When MoF₆ on O-terminated TiN(111), with 1 ML O in the next-layer N sites and 1/3 of the O atoms capped by H (coverage 1.08 per nm², intact) is calculated with vdW-DF2 (remark: an idealized termination; a bond of the surface opens), the shortest Mo-Ti bond length between adsorbate and surface is 2.61 Å.